{"compound": "InGa5N3As3", "space_group": "P3m1", "method": "PET-MAD-S 1.6 (machine-learned potential)", "Hill shear modulus [GPa]": 41.19, "E_Hill [GPa]": 107.9, "elastic stiffness constant C11 [GPa]": 135.8, "elastic stiffness constant C12 [GPa]": 60.29, "elastic stiffness constant C13 [GPa]": 67.88, "elastic stiffness constant C33 [GPa]": 202.5}
{"compound": "orthorhombic Sc2AlN3", "space_group": "Immm, #71", "system": "[001] axis strained uniaxially by -0.5%", "method": "HSE06", "cell length a [angstrom]": 3.067, "unit-cell parameter b [angstrom]": 4.441, "length of lattice vector c [angstrom]": 9.140, "ρ_calc [g/cc]": 4.240, "average nearest-neighbor distance ⟨d_NN⟩ [angstrom]": 2.124, "shortest N–X distance (X in the first shell) [angstrom]": 2.089}
{"compound": "cubic RhSn2", "space_group": "Fm-3m, #225", "method": "rev-vdW-DF2", "elastic stiffness constant C44 [GPa]": 23.27, "Poisson's ratio (Voigt–Reuss–Hill average)": 0.364, "isotropic aggregate V_P [km s⁻¹]": 3.898, "transverse elastic wave velocity in the polycrystal [km s⁻¹]": 1.802, "Debye temperature from elastic constants [K]": 213.7}
{"compound": "orthorhombic HfTaMo4", "space_group": "Cmmm, #65", "system": "constrained to the TiTaMo4 lattice", "method": "HSE06", "mean density of states in a window of roughly ±0.2 eV centred on E_F [states/eV per atom]": 0.407}
{"compound": "BiSeI", "space_group": "C2/m", "experiment": "BiSeI (SbSI type, Pnma): band gap = 1.32 eV", "method": "HSE06+D3(BJ)", "calculated E_gap [eV]": 1.8}
{"compound": "cubic LiNi2Si", "space_group": "Fm-3m, #225", "method": "HSE12s+SOC", "remark": "without LO-TO splitting", "ω_max(Γ) [1/cm]": 518}
{"compound": "cubic Ti3Mo5", "space_group": "Im-3m, #229", "method": "PET-OMat-S (machine-learned potential)", "atomic volume [Å³/atom]": 16}
{"compound": "hexagonal BaAuIn", "space_group": "P-6m2, #187", "method": "LDA", "frequency of the lowest Γ-point optical mode (negative values denote imaginary frequencies) [1/cm]": 66.81}
{"compound": "tetragonal HfZnBi", "space_group": "I4/mmm, #139", "system": "constrained to the TiZnBi lattice", "method": "PBEsol", "calculated E_gap [eV]": 0.0}
{"compound": "CsKPb2O3", "space_group": "C2", "method": "r2SCAN", "cell length a [angstrom]": 12.48, "unit-cell parameter b [angstrom]": 8.833, "length of lattice vector c [angstrom]": 8.827, "ρ_calc [g/cc]": 6.082, "average nearest-neighbor distance ⟨d_NN⟩ [angstrom]": 2.402, "lattice parameter β (conventional cell) [°]": 134.6}
{"compound": "rhombohedral VFe4AlSi2", "space_group": "R-3m, #166", "system": "ε_biax = -2.25% in the (10-10) plane", "method": "SevenNet-l3i5 (machine-learned potential)", "atomic volume [Å³/atom]": 11}
{"compound": "tetragonal Co4Ni4AsP3", "space_group": "I4mm, #107", "method": "HSE06", "E_mix (ref. CoNiP and CoNiAs, both P4/nmm) [meV/atom]": 8.205}
{"compound": "trigonal LaSc2NO2", "space_group": "P-3m1, #164", "method": "HSE06", "mean density of states in a window of roughly ±0.2 eV centred on E_F [states/eV per atom]": 0.128}
{"compound": "monoclinic Ti4S5O", "space_group": "C2, #5", "method": "r2SCAN", "mean density of states in a window of roughly ±0.4 eV centred on E_F [states/eV per atom]": 0.581, "Hill shear modulus [GPa]": 55.79, "E_Hill [GPa]": 137.6, "frequency of the highest optical mode at Γ in the computed cell [1/cm]": 440.2, "Poisson's ratio (Voigt–Reuss–Hill average)": 0.233, "isotropic aggregate V_P [km s⁻¹]": 6.587}
{"compound": "tetragonal CsCd2GaSe4", "space_group": "I-42m, #121", "method": "LDA", "remark": "doubtful: a reported test of magnetic order or of stability may not show what is said of it", "atomic volume [Å³/atom]": 28}
{"compound": "tetragonal KBaSeBr", "space_group": "P4/mmm, #123", "method": "PBEsol", "atomic volume [Å³/atom]": 35}